compound	symmetry	case	functional	remark	formation energy with Fermi level in mid gap [eV]
stibnite Sb2S3	Pnma	Te on Sb's site, site 4c at 0.03 0.25 0.17, in the growth that favours it most	r²SCAN+rVV10 with HSE06 band edges	-	0.41
Ca2BiF	P21/c	La on Ca's site, site 4e at 0.36 0.51 0.22, in the growth that favours it most	r²SCAN+rVV10 with HSE06 band edges	-	0.26
DyLi3Sb2	P-3m1	Li_Dy, in the growth that favours it most	r²SCAN with HSE06 band edges	further charges may be stable	0.19
Ca6Sb2AsP	P21/c	Sb_P, in the growth that favours it most	r²SCAN+rVV10 with HSE06 band edges	-	0.82
GaLaTe2	P21/m	Br_Te, site 2e at 0.7 0.25 0.42, in the growth that favours it most	r²SCAN+rVV10 with HSE06 band edges	-	0.66
ZnSO4	Pnma	O vacancy, site 8d at 0.12 0.07 0.33, in the growth that favours it most	r²SCAN with HSE06 band edges	further charges may be stable; By its imaginary polar vibration the perfect crystal would distort at 0 K, and these numbers are for the undistorted form	0.85
3R-WSe2	R3m	interstitial H, in the growth that favours it most	r²SCAN+rVV10 with HSE06 band edges	-	1.68
rocksalt lead(II) selenide	Fm-3m	H_i, in the growth that favours it most	r²SCAN+rVV10 with HSE06 band edges	-	1.68
CuYBaTe3	Cmcm	Fe_Cu, in the growth that favours it most	r²SCAN+rVV10 with HSE06 band edges	-	0.64
Cd2HgSeS2	Cmc21	F_Se, in the growth that favours it most	r²SCAN+rVV10 with HSE06 band edges	-	0.57
α-germanium monoselenide	Pnma	Ga_Ge, in the growth that favours it most	r²SCAN+rVV10 with HSE06 band edges	-	0.87
MgSrSi	Pnma	Si_i, in the growth that favours it most	r²SCAN with HSE06 band edges	further charges may be stable	2.46